When Cl_O in amorphous In-Zn oxide (In:Zn = 5:1) (Fermi level at the conduction band minimum, against ½Cl2 and ½O2) is calculated with HSE06 (relaxed in HSE06) (remark: a learned potential made the glass; not checked against measurements; the sites that gave a value needn't be typical; some sites trap no further electrons; some of its traps are shallow in r2SCAN, and may ionise in a larger cell), the site-to-site variation (standard deviation) of ΔH<sub>f</sub> for the defect with charge -1 is 0.54 eV. We ran HSE06 on r2SCAN geometries on a Ga atom (neighbours O at 1.86, 1.97, 1.99 and 1.99 Å; H at 1.62 Å; nearest metal Ga at 2.69 Å; 1.62 Å from the defect) at an O vacancy holding one H (charge -1; as H on metal; the missing O was bonded to 3 Ga; nearest metals Ga at 1.8 Å, Ga at 2.4 Å, Ga at 2.5 Å, Ga at 2.6 Å and Zn at 3.0 Å) in amorphous Ga-Zn oxide (Ga:Zn = 2:1) (remark: such values missed their lab check; a learned potential made the glass; metals trap two of the electrons, and in HSE06 such forms are almost never as stable as charge +1; the sign means little, as η is near 1) and found that its ⁷¹Ga quadrupole coupling C_Q (eQV_zz/h) is 12.7 MHz and its EFG tensor asymmetry is 0.99. We ran r²SCAN on the fcc Al Σ17[001](410) symmetric tilt GB (remark: this method missed its lab check) and found that its grain boundary formation energy is 0.667 J/m2 and its interface excess volume per area is 0.39 Å. When the reaction O-H* + Hf(OtBu)4 → O-Hf(OtBu)3* + tBuOH (first ligand exchange) on hydroxylated alpha-Al<sub>2</sub>O<sub>3</sub> (0001) surface with 15.3 bridging OH groups per square nanometre (1.37 nm² cell) is calculated with RPBE//r2SCAN+rVV10 (remark: not checked against measurements), the energy of adsorption before reaction, with negative values for bound states is 2.00 eV, the reaction energy from separated reactants to separated products is 0.89 eV, the reaction energy from separated reactants to separated products, best site found is 0.52 eV, the product-complex energy relative to the separated reactants (products adsorbed, not yet desorbed) is 1.97 eV and the ΔE<sub>des</sub> of the gaseous product is -1.08 eV. When WCl5 adsorbed on bare RuAl(110) (coverage 1.00 per nm², reacted: split into WCl3 (on Al and Ru) and 2 × Cl (on Al and Ru), 2 W-Cl bonds opened) is calculated with r2SCAN+rVV10 (remark: this method missed its lab check; other products may be lower), the adsorption energy of the reacted state relative to the gas-phase molecule (negative if exothermic) is -5.20 eV. We ran DD-PBE0 + transition-state theory with r2SCAN prefactors on H_i defect in amorphous In-Ga oxide, cation ratio In:Ga = 1:5 (180-atom sample no. 7) (remark: a learned potential made the glass; the activation energy is too high, to judge by measurements) and found that its activation energy for defect diffusion (charge +1, 100–400 °C) is 1.37 eV and its common logarithm of the pre-exponential diffusion constant D₀ in cm² s⁻¹, charge state +1, 100 to 400 °C is -0.9. We ran RPBE on rescaled r2SCAN geometries on a freestanding 0.72 nm thick membrane with (100) surface orientation, made of Al1 Ni1 [Pm-3m] (5 atomic layers, both faces Al-terminated, with 6.1 O atoms/nm² adsorbed in an ordered layer on the top face, 300 K, current along [011]) (remark: not checked against measurements) and found that its width-normalised Sharvin conductance G<sub>Sh</sub>/W is 8.35 G₀/nm, its ballistic conductance per unit cross-sectional area is 0.888 ×10¹⁵ S/m², its area-normalized ballistic conductance relative to bulk is 0.890 and its conductivity relative to bulk at the same constant relaxation time is 0.654. We ran PBEsol on Ga<sub>0.75</sub>Sc<sub>0.25</sub>N in the flat-layer P6_3/mmc-type hexagonal structure (planarity imposed), 4.17% of cation sites occupied by Y (stress-free, one quasi-random Ga34Sc12Y2N48 cell) (remark: not checked against measurements) and found that its energy above the wurtzite phase is 221.6 meV per formula unit. We ran harmonic transition-state theory on rev-vdW-DF2 on the surface step Al(CH<sub>3</sub>)<sub>3</sub>* + TiCl<sub>4</sub>* → Al(CH<sub>3</sub>)<sub>3</sub>Cl* + TiCl<sub>3</sub>* on the aluminum-terminated (110) face of Al<sub>3</sub>Ti (remark: this method missed its lab check on barriers; further bonds break past the saddle) and found that its log10(k<sub>f</sub>/s⁻¹) at 200 °C, per site at unit coverages is -1.5, its log10(k<sub>f</sub>/s⁻¹) at 300 °C, per site at unit coverages is 1.2, its log10(k<sub>f</sub>/s⁻¹) at 400 °C, per site at unit coverages is 3.1 and its log10 of the site-normalized backward rate constant in s⁻¹ at unit coverages, 300 °C is 5.4. When Al-site Ga at an a+c mixed threading dislocation (TMD) in Al1 N1 [P6<sub>3</sub>mc] (Burgers vector 1/3⟨11-23⟩, line along [0001], glide plane (1-100), lowest core structure found, one defect per 10.0 Å of line) is calculated with dielectric-dependent r2SCAN hybrid on r2SCAN geometries (remark: the same calculation in r2SCAN missed its lab check in Si; may not be converged with the cell's size), the binding energy to the dislocation in charge state 0 (positive = attractive) is 0.28 eV. When an adlayer of OH on Mo(111) (1.2 nm² cell) is calculated with r2SCAN+rVV10//rev-vdW-DF2 (remark: the surface itself rearranges; at best metastable in rev-vdW-DF2), the mean formation energy per adsorbate at 14.1 per nm², against H<sub>2</sub>O(g) and H<sub>2</sub>(g) is -1.18 eV. When the anatase phase of TiO<sub>2</sub> ((112) film at +0.5% biaxial strain, space group C2/c, the ideal anatase cell's axes a ≤ b, single domain at 0 K and fixed strain) is calculated with r2SCAN+rVV10 with PBEsol's Born charges and ε∞ (remark: this method missed its lab check), the effective out-of-plane k value over ±1 MV/cm is 49.4, the out-of-plane induced polarization at 1 MV/cm is 4.29 μC cm⁻² and the out-of-plane energy storage density at 1 MV/cm is 2.14 J/cm³. When Ga1 Rh1 Zr1 [P-62m] (r2SCAN structure) is calculated with r²SCAN, the mean Fermi velocity v<sub>F</sub> is 3.99 ×10⁵ m/s. We ran PBE0-D3(BJ) on the gas-phase reaction GeCl3(OSiH3) → GeCl2(OSiH3) + Cl and found that its r(Ge-Cl), leaving ligand, reactant geometry is 2.120 Å, its Wiberg-Mayer bond order to the leaving group (total) is 0.88, its compliance-based force constant of the bond that breaks is 266 N/m, its net Bader charge on the leaving group in the reactant is -0.52 e and its vertical bond dissociation energy, electronic energy only is 385 kJ/mol. When a C atom (in CH3Ga; bonded to 3 H and Ga) of reacted GaMe3 (split into CH3Ga (on Ru) and 2 × CH3 (on Ru)) on bare Ru(0001) slab (coverage 0.99 per nm²) is calculated with PBEsol ΔSCF on r2SCAN+rVV10 geometries (remark: not checked against measurements; other products may be lower), the C 1s core-level shift (CLS) referenced to C with 3 H and one Ga as bonded neighbors in the free TMGa molecule, corrected by adding the work function of the adsorbate-free surface is -0.70 eV. When the reaction Zr(CH3NCH2)(N(CH3)2)* → Zr(N(CH3)2)* + CH3NCH2* on Si-terminated ZrSi2(021) (axes c < a < b) is calculated with rev-vdW-DF2 (remark: this method missed its lab check; the saddle has no imaginary mode on a rigid slab), the E<sub>TS</sub> − E<sub>IS</sub>, with the adsorbed reactant as initial state is 1.12 eV. When the Ti<sub>i</sub> defect in Si-I (charge +2, spin 1, about C3v symmetry, nucleus: Si with 4 Si at 2.34 to 2.47 Å and 1 Ti at 2.48 Å, 2.48 Å from the atom with the most spin, mean of 3 alike) is calculated with HSE06 (remark: the isotropic part lacks core polarization), the ²⁹Si isotropic hyperfine coupling constant is 17.2 MHz and the anisotropic HF interaction constant b for ²⁹Si (defined by A∥ = a + 2b) is -0.88 MHz. When the gas-phase dissociation BFI2⁻ → BI2 + F⁻ is calculated with ωB97M-V//ωB97X-D3(BJ) (remark: not checked against measurements), the ΔE<sub>diss</sub>(0 K) is 4.47 eV. We ran r2SCAN+rVV10 on wurtzite GaN with Zn on 8.33% of the cation sites and Hf on 8.33% of the cation sites (stress-free, one quasi-random Ga40Zn4Hf4N48 cell) (remark: not checked against measurements) and found that its low-frequency dielectric constant for E ⊥ c, clamped cell is 10.12 and its static dielectric constant along c at fixed strain is 12.41. When a surface O atom (bonded to 2 Hf; accepting an H bond from N; 0.8 Å below the adsorbate-free surface's top heavy atom) beside reacted Hf(NMe2)4 (turned into C8H25HfN4 (with H from the slab, on Hf and O)) on OH-terminated m-HfO<sub>2</sub>(001) (7.6 bridging OH nm⁻²) (coverage 0.95 per nm²) is calculated with r2SCAN ΔSCF on r2SCAN+rVV10 geometries (remark: its lab check passed, but had no case like this; other products may be lower), the O 1s XPS binding energy referred to the vacuum level of the surface before adsorption and calibrated to a single measured peak is 534.41 eV, the O 1s binding energy shift relative to the substrate peak is -0.90 eV, the initial-state contribution to the O 1s core-level shift relative to the substrate peak is -0.87 eV and the O 1s core-level shift from the substrate line (final-state part only) is -0.03 eV. We ran r²SCAN on the Cu<sub>Si</sub> defect in Si3 Ti5 [P6<sub>3</sub>/mcm] (remark: not checked against measurements) and found that its heat of solution of copper (references: bulk Cu and bulk Si) is 2.21 eV. When interstitial N (1.2 Å outside the electrode's outer plane; nearest its centre are N at 0.0 Å, N at 1.4 Å and Ti at 2.0 Å) in a stack of amorphous HfO<sub>2</sub> layer between (001)-oriented TiN electrodes with an additional 5.2 oxygen atoms per square nanometre is calculated with PBEsol on r2SCAN geometries (remark: atoms' shifts narrowly missed their lab check; one small model of the interface; the stack has a lower, rebuilt form; includes a wider rearrangement of the stack), the defect-induced initial-state ΔE<sub>B</sub>(O 1s) for one atom at a distance of 3.2 Å from the defect center is -0.13 eV, the defect-induced initial-state ΔE<sub>B</sub>(Ti 2p) for one atom at a distance of 3.3 Å from the defect center is 0.11 eV and the defect-induced initial-state ΔE<sub>B</sub>(N 1s) for one atom at a distance of 3.6 Å from the defect center is -0.32 eV. We ran r2SCAN+rVV10 on the reaction Cl* + H* → HCl(g) (recombinative desorption) at neighbouring atoms of two dimers in one row (Ge-Cl and Si-H) on otherwise uncovered germanium (001) surface with 2×1 periodicity (2.56 nm² cell) (remark: this method missed its lab check on barriers; no saddle was found) and found that its activation barrier is 2.14 eV. We ran LDA on wz-AlN with a cation-site Gd concentration of 16.7% ((0001) film at -2% biaxial strain, one quasi-random Al40Gd8N48 cell, single domain) (remark: the same calculation in r2SCAN+rVV10 missed its lab check) and found that its effective piezoelectric coefficient d<sub>33</sub>,f of a clamped film along the film normal is 4.04 pm/V.